First-principles data

AlHMe2 adsorbed on amorphous Al2O3 with 7.2 OH per nm², molecular adsorption, coverage 0.90 nm⁻²; r2SCAN+rVV10 (remark: one small patch, and a learned potential made the glass; the surface is metastable, as it has a lower form; a bond of the surface opens); deformation energy of the surface: 0.32 eV; deformation energy of the adsorbate: 0.43 eV; interaction energy of the deformed adsorbate and surface: -2.89 eV; nonlocal dispersion term of the adsorption energy: -0.32 eV
extra In atom in borosilicate glass with four B to 15 Si, +1 charge state, average over supercells; HSE06 on r2SCAN geometries (remark: not checked against measurements; the glass is a bond-switching model); barrier to migrate 10 Å from its lowest site: 0.81 eV
randomly deposited and annealed fluorine on BCC Mo(110) (surface density 8.0 atoms/nm²), sample-averaged (N = 2), 112 Å² surface area per cell; PBEsol + Boltzmann transport (remark: the same calculation in r2SCAN missed its lab check); diffuseness 1 - p of electron scattering (share of drift momentum lost, 0 if specular): 0.583; added resistivity times thickness per surface of a thick film (averaged over current directions): 5.98 μΩ cm nm; added resistivity times thickness per surface of a thick film (current along [001]): 6.59 μΩ cm nm; added resistivity times thickness per surface of a thick film (current along [1-10]): 5.37 μΩ cm nm
Cu (111), bare, reaction SiMe2(C2H4CF3)(NMe2) → SiMe2(C2H4CF3)* + NMe2* (SiMe2(C2H4CF3)(NMe2) = (dimethylamino)dimethyl(3,3,3-trifluoropropyl)silane), supercell area 0.88 nm², p_gas = 10 Pa; transition-state theory on rev-vdW-DF2//r2SCAN+rVV10 (remark: this method missed its lab check on sticking probabilities; crowded by its periodic images; the product can fall back, so it assumes a further step that takes 1 s; with estimated vibrations); log10 of the net rate per site in s⁻¹, ignoring competing reactions (150 °C): -13.8; log10 of the net rate per site in s⁻¹, ignoring competing reactions (250 °C): -13.3; log10 of the net rate per site in s⁻¹, ignoring competing reactions (350 °C): -13.6; log10 of the net rate per site in s⁻¹, ignoring competing reactions (450 °C): -13.8